GaGeSr (P63mc, #186) / r2SCAN / formation energy per atom: -0.63 eV/atom
C2CoCr4Mn (Pmc21, #26) / PBE / formation energy per atom: -0.07 eV/atom
CuO4Rb4 (Cm, #8) / r2SCAN / formation energy per atom: -1.11 eV/atom
CoGaNi2 (P4/mmm, #123) / r2SCAN / formation energy per atom: -0.19 eV/atom
Ni12P5 (I4/m) / PBE / formation energy per atom: -0.49 eV/atom
AlIr2Mn2 (I4/mmm, #139) / r2SCAN / formation energy per atom: -0.64 eV/atom
Al4FeRe (Cmmm, #65) / r2SCAN / formation energy per atom: -0.25 eV/atom
orthorhombic lithium thioindate / r2SCAN / formation energy per atom: -1.14 eV/atom
rubidium lead trichloride (Pnma, #62) / r2SCAN+rVV10 / formation energy per atom: -1.79 eV/atom
CoI4Rb2 (I-42m, #121) / r2SCAN+U+rVV10 / formation energy per atom: -1.09 eV/atom
GaMoF4 (I41md) / r2SCAN+U / formation energy per atom: -2.31 eV/atom
C3Ti2W (P63/mmc, #194) / r2SCAN / formation energy per atom: -0.74 eV/atom